Simulation summary

Within HSE06 (relaxed in HSE06), interstitial hydrogen in amorphous indium tin zinc oxide (In:Sn:Zn = 4:1:1) (sample #1 (150 atoms), Fermi level at the CBM, relative to ½H2) (remark: a learned potential made the glass; not checked against measurements; includes a lasting rearrangement of the glass) is found to have a formation energy of the charge -1 defect at its most stable site as an OH group with two electrons trapped alongside of 0.21 eV.